r2SCAN + spin-orbit coupling run on Ag₂CuAsSe₄ [I4̄], holes (remark: The undoped crystal's own electrons and holes change the coefficient by 10 μV/K or more up to 10¹⁹ per cm³ at 300 K, up to 10²⁰ at 600 K and up to 10²⁰ at 900 K, and the second set's often at heavier doping and lower temperature too. Those values, of which some even have their sign reversed, hang on the gap, and on giving electrons and holes the same relaxation time. r2SCAN can close a real gap. HSE06 gives these bands a gap of 0.41 eV) finished: Seebeck coefficient at 600 K and a carrier concentration of 1e+18 cm⁻³ = -20 uV/K, Seebeck coefficient at 600 K and a carrier concentration of 1e+19 cm⁻³ = 17 uV/K, Seebeck coefficient at 600 K and a carrier concentration of 1e+20 cm⁻³ = 184 uV/K, Seebeck coefficient at 600 K and a carrier concentration of 1e+21 cm⁻³ = 108 uV/K
HSE06 + spin-orbit coupling run on HfSnSi₂O₇ [C2], conduction electrons finished: Seebeck coefficient at 600 K and a carrier concentration of 1e+18 cm⁻³ = -625 uV/K, Seebeck coefficient at 600 K and a carrier concentration of 1e+19 cm⁻³ = -427 uV/K, Seebeck coefficient at 600 K and a carrier concentration of 1e+20 cm⁻³ = -235 uV/K, Seebeck coefficient at 600 K and a carrier concentration of 1e+21 cm⁻³ = -83 uV/K